3C-SiC, Se on the C site (Se_C), charge state +2, free-carrier scattering neglected / HSE06 (partly with r²SCAN force constants) + T-matrix and Boltzmann transport (remark: the same calculation in r2SCAN missed its lab check on dopants that give free carriers; the defect's scattering is probably a little low; may not be converged in the phonon mesh) / concentration of defects at which the phonon thermal conductivity at room temperature falls by 10%: 2.3e+18 per cm³ / concentration of defects at which the phonon thermal conductivity at room temperature falls by 50%: 5.4e+19 per cm³
diamond cubic Si [Fd-3m], Er on Si's site, charge -1, Er relaxed off the site, no free-carrier scattering / r²SCAN + T-matrix and Boltzmann transport (remark: this method missed its lab check on dopants that give free carriers; rough, as an atom is too loosely held to be harmonic) / concentration of defects at which the phonon thermal conductivity at room temperature falls by 10%: 3.6e+17 per cm³ / concentration of defects at which the phonon thermal conductivity at room temperature falls by 50%: 1.6e+19 per cm³
BN [F-43m], Sn on B's site, charge +1, no free-carrier scattering / r²SCAN + T-matrix and Boltzmann transport (remark: this method missed its lab check on dopants that give free carriers; the defect's scattering is probably a little low) / concentration of defects at which the phonon thermal conductivity at room temperature falls by 10%: 2.7e+18 per cm³ / concentration of defects at which the phonon thermal conductivity at room temperature falls by 50%: 5e+19 per cm³
GaInZnO4 [R3m], P on the O site (P_O), orientationally averaged, ordered configuration, Ga3Zn1-coordinated O site, defect charge +1, P displaced off-site on relaxation, scattering by free carriers not included / PBEsol (partly with r²SCAN force constants) + T-matrix and Boltzmann transport (remark: the same calculation in r2SCAN missed its lab check on dopants that give free carriers; the defect's scattering is probably a little low; the real, disordered material conducts heat much less well) / concentration of defects at which the phonon thermal conductivity at room temperature falls by 10%: 2.7e+19 per cm³ / concentration of defects at which the phonon thermal conductivity at room temperature falls by 50%: 5.3e+20 per cm³
InAs, H on the As site (H_As), q = +2, off-site relaxation to a geometry resembling H_i + neighboring vacancy, w/o free-carrier scattering / PBEsol (partly with r²SCAN force constants) + T-matrix and Boltzmann transport (remark: the same calculation in r2SCAN missed its lab check on dopants that give free carriers; the defect's scattering is probably a little low; the host's gap nearly or wholly closes in this functional) / concentration of defects at which the phonon thermal conductivity at room temperature falls by 10%: 1.9e+18 per cm³ / concentration of defects at which the phonon thermal conductivity at room temperature falls by 50%: 3.6e+19 per cm³
zinc-blende GaAs [F-43m], vacancy on As's site, charge +3, no free-carrier scattering / PBEsol (partly with r²SCAN force constants) + T-matrix and Boltzmann transport (remark: the same calculation in r2SCAN missed its lab check on dopants that give free carriers; the defect's scattering is probably a little low; a lower structure may have been missed; this charge state may not be the stable one) / concentration of defects at which the phonon thermal conductivity at room temperature falls by 10%: 3.2e+18 per cm³ / concentration of defects at which the phonon thermal conductivity at room temperature falls by 50%: 5e+19 per cm³
MgO, N on the O site (N_O), charge state q = 0, spin S = 1/2 / HSE06 (partly with r²SCAN force constants) + T-matrix and Boltzmann transport (remark: the same calculation in r2SCAN missed its lab check; leaves out scattering by the defect's spin or reorientation; the change in the bonds probably reaches beyond the atoms calculated) / concentration of defects at which the phonon thermal conductivity at room temperature falls by 10%: 5.2e+19 per cm³ / concentration of defects at which the phonon thermal conductivity at room temperature falls by 50%: 8.6e+20 per cm³
GaP, F on the P site (F_P), charge state +2, off-center F, free-carrier scattering neglected / r²SCAN + T-matrix and Boltzmann transport (remark: this method missed its lab check on dopants that give free carriers; the defect's scattering is probably a little low) / concentration of defects at which the phonon thermal conductivity at room temperature falls by 10%: 1e+18 per cm³ / concentration of defects at which the phonon thermal conductivity at room temperature falls by 50%: 1.9e+19 per cm³
cubic BAs [F-43m], interstitial Zn, charge +2, no free-carrier scattering / PBEsol (partly with r²SCAN force constants) + T-matrix and Boltzmann transport (remark: the same calculation in r2SCAN missed its lab check on dopants that give free carriers) / concentration of defects at which the phonon thermal conductivity at room temperature falls by 10%: 4.2e+17 per cm³ / concentration of defects at which the phonon thermal conductivity at room temperature falls by 50%: 4.6e+18 per cm³
wurtzite AlN [P63mc], interstitial As, charge -1, no free-carrier scattering, averaged over directions / r²SCAN + T-matrix and Boltzmann transport (remark: this method missed its lab check on dopants that give free carriers; the defect's scattering is probably a little low; rough, as an atom is too loosely held to be harmonic) / concentration of defects at which the phonon thermal conductivity at room temperature falls by 10%: 9.2e+17 per cm³ / concentration of defects at which the phonon thermal conductivity at room temperature falls by 50%: 1.7e+19 per cm³
α-Al2O3 [R-3c], Fe on Al's site, neutral, 5 unpaired electrons, averaged over directions / PBEsol (partly with r²SCAN force constants) + T-matrix and Boltzmann transport (remark: the same calculation in r2SCAN missed its lab check; leaves out scattering by the defect's spin or reorientation) / concentration of defects at which the phonon thermal conductivity at room temperature falls by 10%: 6.8e+19 per cm³
InP, Li on the In site (Li_In), charge state -2, free-carrier scattering neglected / HSE06 (partly with r²SCAN force constants) + T-matrix and Boltzmann transport (remark: the same calculation in r2SCAN missed its lab check on dopants that give free carriers; the defect's scattering is probably a little low; the change in the bonds probably reaches beyond the atoms calculated) / concentration of defects at which the phonon thermal conductivity at room temperature falls by 10%: 2.9e+18 per cm³ / concentration of defects at which the phonon thermal conductivity at room temperature falls by 50%: 3.9e+19 per cm³
β-Si3N4, Sn on the Si site (Sn_Si), q = -2, Sn relaxed off-site to a vacancy–interstitial-like geometry, no electron–phonon scattering, isotropic average / PBEsol (partly with r²SCAN force constants) + T-matrix and Boltzmann transport (remark: the same calculation in r2SCAN missed its lab check on dopants that give free carriers; the defect's scattering is probably a little low; this method makes the pure crystal's conductivity far too high; a defect's relative effect may be much too large) / concentration of defects at which the phonon thermal conductivity at room temperature falls by 10%: 2.9e+18 per cm³ / concentration of defects at which the phonon thermal conductivity at room temperature falls by 50%: 3.9e+19 per cm³
tetragonal GeO2, N on the O site (N_O), neutral spin-1/2 center, direction-averaged / HSE06 (partly with r²SCAN force constants) + T-matrix and Boltzmann transport (remark: the same calculation in r2SCAN missed its lab check; leaves out scattering by the defect's spin or reorientation) / concentration of defects at which the phonon thermal conductivity at room temperature falls by 10%: 5.2e+20 per cm³
GaN, Mg on the Ga site (Mg_Ga), q = -1, w/o free-carrier scattering, directional avg. / r²SCAN + T-matrix and Boltzmann transport (remark: this method missed its lab check on dopants that give free carriers; the defect's scattering is probably a little low) / concentration of defects at which the phonon thermal conductivity at room temperature falls by 10%: 1.7e+19 per cm³ / concentration of defects at which the phonon thermal conductivity at room temperature falls by 50%: 3.1e+20 per cm³
zinc blende BP, Y on the B site (Y_B), charge q = 0, with off-site relaxation of Y / PBEsol (partly with r²SCAN force constants) + T-matrix and Boltzmann transport (remark: the same calculation in r2SCAN missed its lab check; may not be converged in the phonon mesh; from a small supercell, whose images affect the defect strongly) / concentration of defects at which the phonon thermal conductivity at room temperature falls by 10%: 1.2e+18 per cm³ / concentration of defects at which the phonon thermal conductivity at room temperature falls by 50%: 1.7e+19 per cm³